Calculated properties

According to PET-OMAD-S (machine-learned potential), Ag2 Au1 Sb1 Sn2 (R-3m) has a cell volume per atom of 23 A^3/atom.
According to DFT-r2SCAN, Pt1 Rb2 Se2 (Immm) has a cell volume per atom of 30 A^3/atom.
At the mBEEF level, Co1 Cu2 In2 (P3m1) (at 16 GPa) shows a net spin moment of 0.3 Bohr magnetons per atom.
At the DFT-r2SCAN level, Al4 Sn1 (I4/m) shows a calculated bandgap of 0.0 eV.
At the DFT-PBEsol level, AuSbAs (P3m1) shows a softest optical mode frequency at q = 0 (negative if unstable) of 73.47 cm⁻¹.
According to DFT-r2SCAN, C1 Ge5 Si2 (Pmm2) has a density of 4.754 g/cm3, a mean nearest-neighbour (NN) spacing of 2.211 Å, a unit-cell edge length a of 3.729 Å, a lattice constant b of 7.591 Å, a c-axis lattice parameter of 5.322 Å and an average distance from the C site to its 4 nearest neighbors of 2.076 Å.
According to DFT-r2SCAN, B4 In1 Ti3 (Pmmm) (on the lattice of Sc3InB4) has a λep of 0.345 and an electron mean free path at 300 K of 5.315 nm.
According to DFT-HSE06, Zr2TaNbO8F2 (P2) (+1.5% biaxial strain in the (001) plane) has a softest optical mode frequency at q = 0 (negative if unstable) of 102.4 cm⁻¹.
According to DFT-PBEsol, Na4 Sb2 Zn1 (R-3m) has a single-crystal elastic constant C13 of 6.98 GPa, a single-crystal elastic constant C33 of 45.06 GPa, a single-crystal elastic constant C44 of 1.98 GPa and a Poisson's ratio (Voigt–Reuss–Hill average) of 0.327.
According to DFT-r2SCAN, Ge1 Si2 Sn1 (R-3m) has an average DOS within approximately ±0.2 eV of the Fermi level of 0.022 states/eV per atom.
At the WC level, Co2 Cu2 La1 Ni1 (Cccm) shows a net spin moment of 0.4 Bohr magnetons per atom.
According to SG4, Ba1 H1 I1 O1 (P6_3mc) has a single-crystal elastic constant C13 of 12.57 GPa, a single-crystal elastic constant C33 of 55.46 GPa, a single-crystal elastic constant C44 of 3.05 GPa and a Poisson's ratio (Voigt–Reuss–Hill average) of 0.366.
According to DFT-HSE06, Pd5ZnP (P4/mmm) has a formation energy from the elements of -0.7 eV/atom.
According to MACE-MPA-0 (machine-learned potential), Mg1 O8 S2 Sr1 (R-3) (+1.5% biaxial strain in the (0001) plane) has a cell volume per atom of 13 A^3/atom.
According to RPA@PBEsol, Nb2MnRu (Fm-3m) (remark: doubtful: it includes the strain energy of another functional's geometry) has a formation energy from the elements of -0.2 eV/atom.
According to HSE06+BSE, Na3 O3 Y1 (Pm-3m) has a real part of the complex refractive index at 589 nm with excitonic effects of 2.020.